The band of the bend of SiH bonded to three Si (4 modes per cell) at the reacting site before the step SiH2Cl2(g) → SiH2Cl* + Cl* (at two bonded surface atoms (bare Si and bare Si)) on Si(110) slab with H atoms on the remaining surface sites (1.3 nm² per periodic cell) was studied in GGA-PBEsol (remark: not checked against measurements), where its IR intensity per cell from the dynamic dipole normal to the surface equals 1.4 km/mol.
Within GGA-PBEsol, the band of the torsion of OH bonded to Si (one mode per cell) at the reacting site after the step O-HfCl3* + NH3 → O-HfCl2(NH2)* + HCl (earlier: HfCl4 binds at O-H and loses Cl as HCl) on α-cristobalite SiO2(101) with 4.9 single silanols per nm² (1.6 nm² cell) (remark: not checked against measurements; the product may have lower forms) is found to have an IR intensity per cell from the dynamic dipole normal to the surface of 2.3 km/mol.